rhombohedral InAl4P4Sb (R3m, #160)
functional: HSE06
calculated band gap: 0.93 eV